Simulation summary

gaseous Ru(C4H6)(CO)2, name: (butadiene)dicarbonylruthenium; binary-encounter-Bethe (BEB) theory on G0W0 levels//ωB97X-D3(BJ) (remark: not checked against measurements); total electron ionization cross section at 10 eV: 0.723 Å²; total electron ionization cross section at 12 eV: 1.97 Å²; total electron ionization cross section at 15 eV: 4.15 Å²; total electron ionization cross section at 20 eV: 8.87 Å²; total electron ionization cross section at 30 eV: 15.9 Å²; total electron ionization cross section at 50 eV: 21.6 Å²
the reaction Ru(dmpd)2* + O* → Ru(CH3C(CH2)CHC(CH2)CH2)(dmpd)* + OH* on Ru(10-15) precovered with 5.9 O per nm², 1.69 nm² cell, dmpd: 2,4-dimethylpentadienyl; harmonic transition-state theory on rev-vdW-DF2 (remark: this method missed its lab check on clean surfaces' barriers; the layer rearranges into a higher form than its reference, and a lower one may exist; the search may have missed a lower arrangement of the layer; may be too fast, as any rise to the separated fragments isn't counted); log10 k_fwd (s⁻¹ per site, unit coverages) at 200 °C: -0.4; log10 k_fwd (s⁻¹ per site, unit coverages) at 300 °C: 2.0; log10 k_fwd (s⁻¹ per site, unit coverages) at 400 °C: 3.6
TiAlN2 [I4_1/amd], Nb_i diffusion, an ordered alloy; r²SCAN; Bader charge of Nb in the lowest-energy configuration: 1.66 e; magnetic moment of the niobium atom in the minimum-energy configuration: 0 μB; relaxation volume in the lowest-energy state: 25.4 Å^3; d_min(Nb-N) in the lowest-energy configuration: 2.12 Å
NH3-facilitated reaction of water with SiH(SiH3)F-SiH3 (a silicon cluster model) that breaks the Si–Si bond in aqueous solution, 3 further explicit waters, etchant at 1 mol/L, associative path; r2SCAN-D4/SMD//B3LYP-D4 (remark: this method missed its lab check; the change with temperature is unreliable); lg(k/s⁻¹) per bond from Eyring theory at 80 °C and c(etchant) = 1 mol/L: 4.4
amorphous Ga-Zn-O with Ga:Zn = 5:1, O atom (bonded to 2 Ga and 1 Zn; 3.66 Å from the defect) at interstitial H (charge -1; as a hydroxyl; nearest metals Ga at 2.4 Å, Ga at 2.6 Å, Ga at 2.7 Å, Zn at 3.0 Å and Ga at 3.2 Å); HSE06 on r2SCAN geometries (remark: such values missed their lab check; a learned potential made the glass; metals trap two of the electrons; the sign means little, as η is near 1); NQCC C_Q for ¹⁷O: -2.79 MHz
monoclinic HfO2, Ca–Ta complex (Ca_Hf–Ta_Hf), charge 0, spin 1/2, about C1 symmetry, nucleus: Ta with 7 O at 1.87 to 2.24 Å, part of the defect, 3.85 Å from the atom with the most spin; HSE (remark: transition-metal guests' couplings missed their lab check; this charge is never the stable one; the isotropic part lacks core polarization; in a test radical the isotropic part was over 25% off the all-electron value); dipolar hyperfine coupling constant of ¹⁸¹Ta (T in A∥ = a_iso + 2T): 0.12 MHz
ScAl [Pm-3m], freestanding 1.43-nm-thick (110)-oriented thin film, 6 atomic layers, 300 K, current along [001]; RPBE on rescaled r2SCAN geometries (remark: not checked against measurements); Sharvin conductance per unit width with EF shifted by -0.2 eV: 6.45 G₀/nm; Sharvin conductance per unit width with EF shifted by -0.1 eV: 6.48 G₀/nm; Sharvin conductance per unit width with EF shifted by +0.1 eV: 7.75 G₀/nm; Sharvin conductance per unit width with EF shifted by +0.2 eV: 8.55 G₀/nm
alpha-Al2O3, C–C complex (C_Al–C_O), charge 0, spin 1/2, about C1 symmetry, nucleus: O with 1 C at 1.36 Å and 3 Al at 1.93 to 2.23 Å, 2.36 Å from the atom with the most spin; HSE; spin-up minus spin-down p occupation in the atom's PAW sphere: 0.017 electrons
diamond (C), substitutional Sb impurity (Sb_C), charge 0, spin 1/2, about C3v symmetry, nucleus: C with 4 C at 1.54 to 1.55 Å, 4.37 Å from the atom with the most spin, mean of 3 alike; DD-PBE0 on HSE06 geometries (remark: the cell is far too small for this state); ¹³C Fermi contact term a: 27.3 MHz; anisotropic ¹³C HFC A_aniso (A∥ = A_iso + 2A_aniso): 0.07 MHz; N↑ − N↓ in the atom's Voronoi cell: 0.005 electrons
bare, unpassivated (-111) surface of the monoclinic polymorph of ZrO2, surface Zr atom (bonded to 6 O, and to O of the adsorbate; 1.1 Å below the adsorbate-free surface's top heavy atom) beside reacted SOCl2 (split into ClOS (on O and Zr) and Cl (on Zr)), coverage 0.75 per nm²; r2SCAN ΔSCF on r2SCAN+rVV10 geometries (remark: its lab check passed, but had no case like this; its calibration, in a metal, may not carry over; other products may be lower; less sure for a transition metal in a compound); EB(Zr 3d5/2) (adsorbate-free surface E_vac = 0, calibrated to one experimental line): 186.93 eV
gas-phase dissociative ionization e⁻ + SiMe(NMe2)2 → SiMe(NMe2) + NMe2⁺ (rearranged) + 2 e⁻; B2GP-PLYP-D3(BJ)//ωB97X-D3(BJ) (remark: not checked against measurements); thermodynamic energy threshold E_thr at 0 K: 8.00 eV
Ca on Ga's site with added H near the interface of Si3N4 on the polar faces of GaN, 3.0 Å into the GaN from interface 1, the Ga face, (0001), of GaN against Si3N4; r²SCAN (remark: one site in one model; its depth differs with its charge; not checked against measurements); Eb (>0 bound) vs. interstitial H at 4.9 Å in GaN, EF = E_VBM(GaN): 1.63 eV; Eb (positive = bound) vs. H_i at 4.9 Å depth in GaN, EF = (EV + EC)/2 of GaN: 1.63 eV; binding energy (positive if bound) relative to interstitial H 4.9 Å into the GaN, Fermi level at the CBM of GaN: 1.63 eV
α-cristobalite SiO2(101) with 4.9 single silanols per nm², after adding 2.5 HCl per nm², one impact of a neutral 50 eV Ar atom, incident along the normal, aimed at a point 0.1 Å from the highest Si atom, on a line that passes 1.16 Å from H 0.5 Å above the top and 0.81 Å from O 0.1 Å below the top, slab at 0 K; r2SCAN molecular dynamics (remark: one trajectory, not a mean); projectile–Cl d_min over the whole run: 2.34 Å; projectile–H d_min over the whole run: 1.66 Å; projectile–O d_min over the whole run: 1.54 Å; projectile–Si d_min over the whole run: 1.67 Å; maximum recoil energy Er,max of Si slab atoms: 4.25 eV; maximum recoil energy Er,max of O slab atoms: 17.99 eV
Cl-terminated Si(001)-(2×1) with a subsurface P neighbour (one atom, just below the reaction site), reaction SiCl2(g) + Cl* → SiCl3* (insertion in a surface bond) at a surface Si atom, 2.36 nm² cell; transition-state theory on HSE06-D3(BJ)//r2SCAN+rVV10 (remark: not checked against measurements; its electronic state is in doubt; this method's largest rise lies between other states); log10 of the rate coefficient in s⁻¹ for crossing the barrier from the path's starting point at 400 °C: 10.6; log10 of the rate coefficient in s⁻¹ for crossing the barrier from the path's starting point at 600 °C: 10.8
the reaction MoCp(CO)(NO)* → MoCp(CO)* + NO* on Mo(321); harmonic transition-state theory on r2SCAN+rVV10//rev-vdW-DF2 (remark: the same calculation in rev-vdW-DF2 missed its lab check on barriers); log10 of the forward rate constant in s⁻¹ at 200 °C: 8.2; log10 of the forward rate constant in s⁻¹ at 300 °C: 9.0; log10 of the forward rate constant in s⁻¹ at 400 °C: 9.6; log₁₀(k_−1/s⁻¹), reverse step, per site with θ = 1 for each reacting adsorbate, T = 300 °C: 5.6
wurtzite AlN [P63mc], Mg on Al's site next to Zr on Al's site, charge -1, spin 1/2, about Cs symmetry, nucleus: Al with 4 N at 1.83 to 1.90 Å, 3.13 Å from the atom with the most spin, mean of 2 alike; r2SCAN on HSE06 geometries; e²qQ/h of ²⁷Al: 3.52 MHz; N↑ − N↓ in the atom's Voronoi cell: 0.007 electrons